First-principles data

TiSeTe (Pm), cell parameters taken from MoSeTe | optB88-vdW | density of states within about 0.4 eV of the Fermi level 0.464 states/eV per atom
AlScLa2O6 (R-3) | MACE-MPA-0 (machine-learned potential) | lowest optical phonon at the zone centre (negative if imaginary) 40.32 cm⁻¹